{"compound": "Sn₃Pb₃Se₂S₄", "space_group": "P1", "method": "PBE0", "remark": "doubtful: it includes the strain energy of another functional's geometry", "PbSnSe₂–PbSnS₂ mixing energy (R3m endmembers as reference) [meV atom⁻¹]": 3.602}